{"formula": "silicon and titanium co-doped tetragonal-phase HfO2 (P42/nmc), at 3.12% and 3.12% of cation sites, respectively", "case": "cell and ions relaxed to zero stress, single Hf30SiTiO64 SQS cell", "xc": "DFT (PBEsol)", "remark": "the same calculation in r2SCAN+rVV10 missed its lab check; the tetragonal cell is distorted, and is tetragonal only on average", "energy difference from the polar Pca2_1 phase, E − E(Pca2_1) [meV per formula unit]": 17.4}
{"formula": "amorphous Ga-Zn oxide (Ga:Zn = 2:1)", "case": "Zn atom (bonded to 4 O; 3.11 Å from the defect) at interstitial H (charge -1; as H on metal; nearest metals Ga at 1.6 Å, Zn at 2.5 Å, Zn at 3.0 Å, Zn at 3.1 Å and Zn at 3.2 Å)", "xc": "r2SCAN meta-GGA", "remark": "such values missed their lab check; a learned potential made the glass; usually not the lowest form at this charge; the sign means little, as η is near 1", "⁶⁷Zn quadrupole coupling constant (C_Q) [MHz]": -18.8, "EFG asymmetry parameter η": 0.92}
{"formula": "non-crystalline In-Ga oxide of metal composition In:Ga = 3:1", "case": "O atom (bonded to 3 In and 1 Ga; to 2 In and 1 Ga without the defect; 2.61 Å from the defect) at an O vacancy holding two H (charge 0; as two H on metals; the missing O was bonded to 3 In and 1 Ga; nearest metals Ga at 2.1 Å, In at 2.2 Å, In at 2.2 Å, In at 2.3 Å and In at 3.6 Å)", "xc": "LAK on r²SCAN geometries", "remark": "such values missed their lab check; a learned potential made the glass", "oxygen-17 quadrupolar coupling C_Q [MHz]": 3.05}
{"formula": "gas-phase reaction Sc(NH2)Cl2 + NH3 → Sc(NH2)2Cl + HCl", "xc": "ωB97X-D3(BJ)", "Sc–Cl bond distance (reacting bond, first reactant) [Å]": 2.30, "Mayer bond index for the Sc-Cl bond that reacts in the first reactant": 1.01, "Hirshfeld atomic charge on scandium in reactant 1 [e]": 0.72, "second reactant's reacting H–N bond length [Å]": 1.01, "MBO of the reacting H–N bond in reactant 2": 1.00}
{"formula": "an SnS-type monolayer of SnSiSeTe (Si and Se above, Sn and Te below)", "case": "in a form with the polar displacement along the diagonal, on its own relaxed lattice", "xc": "DFT-LDA", "remark": "not checked against measurements; the gap closes away from the polar form, so it's sensitive to the k-mesh", "energy relative to the polar phase [meV per 4-atom cell]": 39.92}
{"formula": "elementary step Mo(NH)(PF3)2* → Mo(NH)(PF3)* + PF3* on the Mo/N termination of β-Mo2N(001)", "xc": "harmonic transition-state theory on optB88-vdW//rev-vdW-DF2", "remark": "the same calculation in rev-vdW-DF2 missed its lab check on barriers; only an estimate, as no saddle converged", "decadic logarithm of the forward rate coefficient in s⁻¹ at 200 °C": 8.2, "decadic logarithm of the forward rate coefficient in s⁻¹ at 300 °C": 9.0, "decadic logarithm of the forward rate coefficient in s⁻¹ at 400 °C": 9.6, "log10 of the reverse reaction rate per site in s⁻¹ at unit coverages and 300 °C": 8.7}
{"formula": "one-electron reduction of aqueous [TiF6]²⁻ to [TiF6]³⁻", "xc": "LC-ωPBE-D3(BJ)/SMD//B3LYP-D4 with no outer waters and a literature proton hydration energy", "remark": "the same calculation in ωB97M-V/SMD missed its lab check; the method's mean absolute error on like measurements is 0.44 V", "standard reduction potential E° versus the standard hydrogen electrode [V]": -1.50}
{"formula": "a-In–Ga–Zn–O with cation ratio In:Ga:Zn = 1:2:1", "case": "O atom (bonded to 1 In, 1 Ga and 1 Zn; 2.85 Å from the defect) at interstitial H (charge -1; as H on metal; nearest metals Ga at 1.6 Å, In at 2.1 Å, Zn at 2.9 Å, Zn at 3.4 Å and Zn at 3.4 Å)", "xc": "LAK on r²SCAN geometries", "remark": "such values missed their lab check; a learned potential made the glass; usually not the lowest form at this charge; includes a lasting rearrangement of the glass", "oxygen-17 quadrupolar coupling C_Q [MHz]": 4.73}
{"formula": "C2H5OH adsorbed on clean IrO2(110)", "case": "adsorbed as the whole molecule, 0.83 per square nanometre", "xc": "r²SCAN+rVV10", "remark": "the thin slab distorts; at best metastable, as a reacted form is lower in r2SCAN+rVV10", "net charge of the adsorbed species by Bader partitioning [e]": 0.26, "adsorption-induced work function change [eV]": -0.90}
{"formula": "gas-phase abstraction Cu(hfac)(vtms) + CH3 → Cu(Si(CH2)(CH3)2(CHCH2))(hfac) + CH4", "case": "hfac: hexafluoroacetylacetonate, vtms: vinyltrimethylsilane, SiC5H12", "xc": "transition-state theory with Eckart tunneling on ωB97M-V//ωB97X-D3(BJ)", "remark": "not checked against measurements", "log10 of the bimolecular rate constant in cm³/(molecule·s) at 100 °C (high-pressure limit)": -19.2, "log10 of the bimolecular rate constant in cm³/(molecule·s) at 200 °C (high-pressure limit)": -18.2, "log10 of the bimolecular rate constant in cm³/(molecule·s) at 300 °C (high-pressure limit)": -17.5, "log10 of the bimolecular rate constant in cm³/(molecule·s) at 400 °C (high-pressure limit)": -16.9}
{"formula": "bilayer of H-WSeTe (Se-W-Te from the bottom) in AbA AbA stacking", "case": "sites labeled bottom to top, uppercase for anions and lowercase for cations", "xc": "optB86b-vdW", "remark": "not checked against measurements; sensitive to the choice of valence shells", "total energy referenced to the AbA BcB-stacked structure [meV per unit cell]": 83.12, "perpendicular distance between facing atomic planes of neighbouring layers [Å]": 3.952}
{"formula": "hydroxylated monoclinic HfO2(-111) slab carrying 2.3 bridging and 2.3 terminal OH groups per square nanometer", "case": "band of the symmetric Ga-C stretch of CH2 bonded to C and Ga (2 modes per cell) at the reacting site after the step O-H* + GaEt3 → O-GaEt2* + C2H6, 1.3 nm² surface cell", "xc": "DFT (PBEsol)", "remark": "the product may have lower forms", "mean length of the bonds involved in the stretch [Å]": 1.980}
{"formula": "HfZrO4", "sg": "Pc", "case": "C on O's site next to La on Zr's site, polar orthorhombic phase, Hf and Zr in alternate (001) planes, charge 0, spin 1/2, on the O site with 1 Hf and 2 Zr at a mean 2.11 Å, about C1 symmetry", "xc": "PBEsol on HSE06 geometries", "combined contribution of all carbon atoms to the net spin magnetisation [electrons]": 0.62, "combined contribution of all hafnium atoms to the net spin magnetisation [electrons]": 0.02, "combined contribution of all lanthanum atoms to the net spin magnetisation [electrons]": 0.03, "combined contribution of all oxygen atoms to the net spin magnetisation [electrons]": 0.28, "combined contribution of all zirconium atoms to the net spin magnetisation [electrons]": 0.05}
{"formula": "a-In–Ga–Zn–O with cation ratio In:Ga:Zn = 2:3:1", "case": "O atom (bonded to 3 In and 1 Zn; 3.93 Å from the defect) at an O vacancy holding one H (charge +1; as H on metal; the missing O was bonded to 1 In, 1 Ga and 1 Zn; nearest metals In at 1.7 Å, Zn at 2.1 Å, Ga at 2.4 Å, In at 3.2 Å and In at 3.4 Å)", "xc": "HSE06 on r²SCAN geometries", "remark": "such values missed their lab check; a learned potential made the glass; includes a lasting rearrangement of the glass", "oxygen-17 quadrupolar coupling C_Q [MHz]": -4.18}
{"formula": "gas-phase reaction SiH2IOH + H2O → SiH2(OH)2 + HI", "xc": "transition-state theory with Eckart tunneling on r²SCAN-D4//ωB97X-D3(BJ)", "remark": "the same calculation in ωB97M-V missed its lab check on rates", "log10 of the bimolecular rate constant in cm³/(molecule·s) at 100 °C (high-pressure limit)": -19.9, "log10 of the bimolecular rate constant in cm³/(molecule·s) at 200 °C (high-pressure limit)": -18.6, "log10 of the bimolecular rate constant in cm³/(molecule·s) at 300 °C (high-pressure limit)": -17.8, "log10 of the bimolecular rate constant in cm³/(molecule·s) at 400 °C (high-pressure limit)": -17.1}
{"formula": "Cl-capped Si(111) with Cl bonded 1:1 to the top-layer Si atoms", "case": "O atom (in O2Ru; bonded to Ru, and to Si of the surface) of reacted RuO4 (split into ClO2Ru (with Cl from the slab, on Si) and 2 × O (on Si)), surface coverage 0.87 nm⁻²", "xc": "HSE06 ΔSCF on r²SCAN+rVV10 geometries", "remark": "not checked against measurements; other products may be lower; less sure, as electrons probably drifted into a level that the hole pulls down", "O 1s XPS chemical shift referenced to the O atom bonded to Ru in the free RuO4 molecule [eV]": -2.82}
{"formula": "rhombohedral LAO", "sg": "R-3c", "case": "Zr(La)", "xc": "r2SCAN meta-GGA", "Bader charge of the Zr atom in charge state +1 [e]": 2.65, "Bader charge of the Zr atom in charge state 0 [e]": 2.19}
{"formula": "2H-MoTe2", "sg": "P63/mmc", "case": "Zn on Mo's site", "xc": "r²SCAN+rVV10 with HSE06 band edges", "remark": "not converged with the cell's size", "(+/0) charge transition level above the VBM [eV]": 0.34, "(+/0) charge transition level below the CBM [eV]": 0.85, "(0/−) charge transition level above the VBM [eV]": 0.66, "(0/−) charge transition level below the CBM [eV]": 0.53}
{"formula": "a-SiO2 (normal density, bond-switching model)", "case": "one HF molecule, at one cell's bottleneck, in a ring of 7 Si and 7 O atoms, centred 2.41 Å from the nearest atom of the undisturbed glass, closest contact H to O 1.66 Å", "xc": "PBE0-D3(BJ) on r²SCAN+rVV10 geometries", "remark": "not checked against measurements; the glass is a bond-switching model", "activation energy for permeation, from the gas phase to the top of the easiest path through the glass [eV]": -0.08, "diffusion barrier (highest point on the lowest-barrier path through the glass, relative to the lowest-energy site) [eV]": 0.34}
{"formula": "cubic AlOs", "sg": "Pm-3m", "case": "bromine trapped by the osmium vacancy, Br coordinated by 8 Al and 6 Os", "xc": "r2SCAN meta-GGA", "shortest bromine-aluminum distance [Å]": 2.77, "shortest bromine-osmium distance [Å]": 3.02, "Br offset from the closest perfect-lattice Os position (a vacancy) [Å]": 0.00}
{"formula": "A-type lanthana", "case": "O(i)-Y(La) pair, most stable configuration of each charge state", "xc": "DD-r²SCAN", "remark": "not checked against measurements", "(2+/0) charge transition level above the VBM [eV]": 1.40, "pressure derivative of the (+2/0) level position above the valence-band maximum [meV/GPa]": -26, "pressure derivative of the (+2/0) level depth below the conduction-band minimum [meV/GPa]": 29}
{"formula": "RuF5 on Si-precovered (14.4 Si/nm²) Ru/Si-terminated CsCl-type RuSi(110)", "case": "supercell area of 0.97 nm²", "xc": "rev-vdW-DF2", "remark": "an adsorbed state may be short-lived; it may split as it lands", "net charge of the adsorbed species by Bader analysis [e]": -2.71, "work function change upon adsorption, ΔΦ [eV]": 1.71, "largest harmonic frequency of the adsorbed species [cm^-1]": 571}
{"formula": "8-formula-unit perovskite SrZrO3 cell containing 1 Mg in place of Zr and 1 vacant O site", "case": "most stable of the configurations tested, unstressed, P1 space group", "xc": "DFT (PBEsol)", "remark": "not checked against measurements", "lowest optical phonon frequency at q = 0 (39-atom cell, no non-analytic correction) [cm^-1]": 60, "frequency of the highest zone-center optical mode (39 atoms per cell, no LO/TO splitting) [cm^-1]": 806}
{"formula": "SiO2-on-GaN heterostructure with (1-100) substrate orientation", "case": "Si atom (bonded to 2 O at 1.61 to 1.68 Å, 1 N at 1.80 Å and 1 Si at 2.48 Å; 1.4 Å from the defect's centre; 0.8 Å into the amorphous SiO2 from the interface) at an O vacancy (charge 0; 1.4 Å into the amorphous SiO2 from the interface) in a stack", "xc": "r²SCAN ΔSCF on HSE06 geometries", "remark": "atoms' shifts narrowly missed their lab check; one small model of the interface; the frozen core made Si's shifts 12% too large in test molecules", "Si 2p binding energy shift relative to the average inside the defect-free amorphous SiO2 [eV]": -1.37}
{"formula": "Hf0.75Zr0.25O2 (polar orthorhombic Pca2₁) doped with Gd on 6.25% of the cation sublattice and charge-balanced by vacancies on 1.56% of O sites", "case": "zero stress, single Hf23Zr7Gd2O63 SQS, homogeneous polarization switching via the tetragonal phase", "xc": "r²SCAN+rVV10", "remark": "the tetragonal structure is distorted; 4f levels left out", "volume per cation site at the transition state [Å^3]": 33.75, "computed energy gap (at the transition state) [eV]": 4.36}
{"formula": "(8 3 3)-oriented cubic tungsten surface", "sg": "Im-3m", "case": "stepped surface with (211) terraces, unreconstructed", "xc": "DFT (PBEsol)", "remark": "not checked against measurements", "surface energy σ [J m-2]": 4.01, "lab value": "W (Im-3m): mean surface energy = 2.9 J/m²"}
{"formula": "[Co(C7H6N2)(OH)(H2O)3]⁺(aq)", "case": "trigonal bipyramidal, quartet, ligand bound by 1 ring N, protonated at ring N; ligand, in any protonation state: benzimidazole", "xc": "ωB97M-V/SMD//B3LYP-D4 with no outer waters", "Co–N(ring) WBI": 0.25, "WBI of the Co–O(hydroxide) bond": 0.40, "lowest Co–O(H2O) WBI": 0.11, "max Wiberg BO for Co–aqua bonds": 0.17}
{"formula": "amorphous TiSi2O6", "case": "one N2 molecule, at one cell's lowest site, centred 3.12 Å from the nearest atom of the undisturbed glass, closest contact N to Ti 2.60 Å", "xc": "PBE0-D3(BJ) on r²SCAN+rVV10 geometries", "remark": "not checked against measurements; a learned potential made the glass; bonds of the glass change", "incorporation energy relative to the isolated gas species (negative if bound) [eV]": -0.22}
{"formula": "bare Mo(110)", "case": "band of the C-H stretch of CH3 bonded to Mo and Si (the highest in wavenumber of 3 such; 2 modes per cell) at the reacting site before the step F* + SiMe3* → SiMe3F (earlier: SiMe3F dissociates at its bond to F), 1.1 nm² cell", "xc": "rev-vdW-DF2", "mean length of the bonds involved in the stretch [Å]": 1.103}
{"formula": "c-boron nitride", "case": "S(N)-C(N) pair, most stable configuration of each charge state", "xc": "DD-r²SCAN", "remark": "not checked against measurements", "(+/0) charge transition level above the VBM [eV]": 0.94, "pressure derivative of the (+1/0) level position above the valence-band maximum [meV/GPa]": -1, "pressure derivative of the (+1/0) level depth below the conduction-band minimum [meV/GPa]": 4}
{"formula": "TaN", "sg": "P-6m2", "case": "Ga on N's site", "xc": "RPBE on r²SCAN geometries", "remark": "not checked against measurements; may not be converged with the cell's size", "solution energy of Ga relative to bulk Ga and N2 [eV]": 7.64}
{"formula": "adsorbed SiH3SiH2SiH2 on NiSi(111) (mixed Ni/Si termination, CO precoverage 8.6 nm⁻²)", "case": "supercell area of 1.16 nm²", "xc": "RPBE//rev-vdW-DF2", "remark": "the same calculation in rev-vdW-DF2 missed its lab check on clean surfaces; the surface itself rearranges; the layer rearranges into a higher form than its reference, and a lower one may exist", "formation energy with SiH4(g) and H2(g) as reference states [eV]": 0.57, "adsorption energy difference from the bare surface (positive if weaker) [eV]": 0.68}